Computed values

wurtzite GaN, S incorporated on the N sublattice neighboring the N vacancy, charge +1, spin 1/2, about C1 symmetry, nucleus: Ga with 3 N at 1.95 to 1.96 Å and 1 Ga at 2.62 Å, 3.27 Å from the atom with the most spin / DD-PBE0 on HSE06 geometries (remark: the isotropic part lacks core polarization) / ⁶⁹Ga isotropic hyperfine coupling 397 MHz / b(⁶⁹Ga) (axial hf term, A∥ = a + 2b) 27.1 MHz